First-principles data

| Compound | Symmetry | System | Theory | Remark | Result |
|---|---|---|---|---|---|
| beta-Si₃N₄ | - | interstitial O (Oᵢ) | HSE06 hybrid DFT | the host may rearrange around O_i(-2); shallow levels aren't counted | lowest stable charge state q_min -2 e |
| Sc5SiSe5 | C2/m | (20-1) surface, ending in Sc3SiSe2 over Sc2Se3 | r2SCAN meta-GGA | - | WF 3.75 eV |
| Ta₂IrTe₆ | C2/m | - | r2SCAN+rVV10 | - | computed SOC-corrected band gap 0.00 eV |
| orthorhombic SrGe₂ | - | (100) facet, top layer Sr, then Ge, from the bulk band edges | HSE06 hybrid DFT | - | electron affinity 2.74 eV |
| Ga3AlO6 | P-1 | Ce on Ga's site, site 2i at 0.08 0.32 0.19 | r2SCAN with HSE06 band edges | - | (+1/0) donor level above the valence band 3.55 eV; donor ionization energy (+1/0) 1.08 eV |
| Ra₂SrSe₃ | P3̄m1 | Er-on-Sr substitution (ErSr) | HSE06 hybrid DFT | 4f levels left out | (+1/0) donor level above the valence band 2.92 eV; donor ionization energy (+1/0) 0.04 eV |
| pectolite (NaCa₂Si₃O₈(OH)) | - | Li-on-Ca substitution (LiCa), on the 2i (0.36, 0.42, 0.15) site | HSE06 hybrid DFT | further charges may be stable | acceptor ionization energy (0/-1) 1.13 eV; (0/-1) acceptor level below the conduction band 5.63 eV |
| ZnPdF₆ | R3̄ | (011̄2) facet, top layer F, then 2 F | r2SCAN meta-GGA | - | surface relaxation Δz of the outer F atoms (relative to the slab center, outward positive) 0.07 angstrom |
| Ba₂BiO₄ | P1 | vacancy on the Ba sublattice (VBa), Wyck. 1a, frac. coords. 0 0 0, most defect-favoring growth limit | r2SCAN with HSE06 band edges | further charges may be stable | formation energy at the VBM for charge state -2 1.44 eV |
| (La₀.₆₂₅Gd₀.₃₇₅)₂O₃ | P3̄m1 | randomly substituted solid solution | r2SCAN meta-GGA | - | mixing energy 12.3 meV atom⁻¹; mixing enthalpy interaction parameter 0.131 eV per shared site; ρ 7.23 g/cm3; departure of the cell volume from Vegard's law (positive if larger) 0.2 % |
| InGaZnO₄ | P2/m | defect pair of a vacancy on the Zn sublattice and an Al-on-Zn substitution (VZn–AlZn), atomically ordered alloy | PBE0 | - | E_bind (positive means attraction) for Al_{Zn} (q = +1) + V_{Zn} (q = -2) → (Al_{Zn}–V_{Zn}) (q = -1) 0.92 eV |
| Tm(OH)₂Cl | P2₁/m | (001) facet, top layer Cl, then H | r2SCAN+rVV10 | 4f levels left out | mean in-plane tensile surface stress 0.1 N/m |
| Ba2SrO3 | Immm | Cr on Sr's site, in the growth that favours it most | r2SCAN with HSE06 band edges | - | formation energy at the VBM for charge state +4 -4.74 eV; formation energy at the VBM for charge state +3 -4.48 eV; formation energy at the VBM for charge state +2 -3.17 eV; formation energy at the VBM for charge state +1 -0.81 eV; formation energy at the VBM for charge state 0 2.06 eV; formation energy at the VBM for charge state -1 5.32 eV |
| hexagonal ZrO | - | interstitial O diffusion, path: the easiest that leads in all three directions | r2SCAN on a learned potential's paths | - | migration barrier Em for 3D percolation 3.40 eV |
| BeSeO₃·H₂O | P2₁2₁2₁ | N-on-O substitution (NO), site at 0.09 0.09 0.08, multiplicity 4, Wyckoff letter a | r2SCAN with HSE06 band edges | - | number of singly occupied orbitals in the +1 charge state 0.00; number of singly occupied orbitals in the 0 charge state 1; number of singly occupied orbitals in the -1 charge state 0.00 |
| ZrBe5 | P6/mmm | (0001) surface, ending in 3 Be over ZrBe2 | r2SCAN meta-GGA | - | WF 4.71 eV |